Computed values

Q: What does GGA-PBEsol give for rhombohedral Be3Cd4S6Se (space group R3m, No. 160)?
A: The ΔEf is -0.66 eV atom⁻¹.

Q: What does MS0 give for trigonal Al2CrNb3B2 (space group P3m1, No. 156) (at the lattice parameters of Nb3CrAl2C2)?
A: The DOS within ~0.2 eV of EF is 0.448 states/eV per atom.

Task: estimate the HSE result for orthorhombic Hf2CuCeN4 (space group Cmcm, No. 63) (+2.4% biaxial strain in (001), no Poisson relaxation).
Answer: net spin moment 0.12 μB per atom

Task: estimate the ωB97X result for orthorhombic AgCaSb (space group Pnma, No. 62) ((001) biaxial strain, ε = +1.5%).
Answer: calculated direct band gap 4.671 eV and optical transition energy (median) 7.422 eV

Task: estimate the vdW-DF result for tetragonal Pt4Ir3Mo (space group I4/mmm, No. 139) (remark: doubtful: it includes the strain energy of another functional's geometry).
Answer: ΔEf -0.01 eV atom⁻¹

Q: What does HSE give for monoclinic SbAs3Te6 (space group P2_1/m, No. 11)?
A: The calculated band gap Eg is 0.71 eV.

Q: What does optB88-vdW give for orthorhombic Cu7Co5 (space group Cmmm, No. 65)?
A: The DOS within ~0.4 eV of EF is 0.901 states/eV per atom, the spin polarization P close to the Fermi level is -60.51 % and the maximum local spin moment is 1.548 μ_B.

Task: estimate the r²SCAN result for tetragonal Ga2Co5Mn (space group I4/mmm, No. 139).
Answer: net spin moment 1.29 μB per atom